Compound & Space group & Theory & Frohlich mass (hole) [m_e] & Frohlich mass (electron) [m_e] \\
\hline
MgZnTeSe & R3m & DFT (r2SCAN) & 0.61 & 0.16 \\
Zn2SeS & R3m & DFT (r2SCAN) & 0.62 & 0.17 \\
high-temperature clinoenstatite (magnesium metasilicate) & - & DFT (r2SCAN) & 4.3 & 0.45 \\
perovskite barium stannate & - & DFT (r2SCAN) & 1.7 & 0.20 \\
Sn2P2S6 & Pc & DFT (r2SCAN) & 1.1 & 0.82 \\
Sc$_{2}$GeTe$_{4}$ & C2/m, No. 12 & DFT (r2SCAN) & 0.65 & 0.37 \\
FeSi$_{4}$P$_{4}$ & P1, No. 1 & DFT (r2SCAN) & 2.3 & 0.64 \\
arsenopyrite-type RuSbS & - & DFT (r2SCAN) & 0.70 & 1.7 \\
barium tritelluride (BaTe$_{3}$) & P$\bar{4}$2$_{1}$m, No. 113 & DFT (r2SCAN) & 1.1 & 0.64 \\
ZnIr$_{2}$S$_{4}$ & Fd$\bar{3}$m, No. 227 & DFT (r2SCAN) & 1.5 & 0.38 \\
cubic boron nitride & - & DFT (r2SCAN) & 0.77 & 0.40 \\
SiCl$_{3}$ & C2/m, No. 12 & DFT (r2SCAN) & 5.2 & 1.1 \\
ordered AgInTe$_{0.5}$Se$_{1.5}$ & C2, No. 5 & DFT (r2SCAN) & 0.32 & 0.063 \\
InAlSb2 & P-4m2 & DFT (r2SCAN) & 0.27 & 0.15 \\
FeSi-type RuSi & P213 & DFT (r2SCAN) & 1.8 & 2.6 \\
BaSrMgTeO6 & F-43m & DFT (r2SCAN) & 1.8 & 0.38 \\
MgGaAlTe$_{3}$Se & P1, No. 1 & DFT (r2SCAN) & 0.93 & 0.39 \\